Computed values

formula  space group  case  theory  result
InCu3O2  R-3m  (0001) surface, 13.1 Å film  PBE+D3(BJ)  electron affinity (EA) 3.9 eV
(101)-oriented Ba3In2O6 surface  #139  8.2 Å thick layer  PBEsol  avg. NN distance rNN 2.234 angstrom; vertical distance between the film's topmost and bottommost nuclei 7.642 angstrom; shortest interatomic distance d_min 2.048 angstrom